Computed values

Crystal & Theory & Interfacial distance [Å] \\
\hline
Mo(110) on Ta2O5(100) (B-type pentoxide structure) & r2SCAN+rVV10 & 1.74 \\
Rh(001)–Pb-terminated PbTiO$_3$(100) interface & r2SCAN+rVV10 & 2.23 \\
Sn(100) on La2O3(0001) (A-type sesquioxide structure) & r2SCAN+rVV10 & 2.46 \\
Cu(111) on HfO2(101) (tetragonal zirconia structure) & r2SCAN+rVV10 & 2.00 \\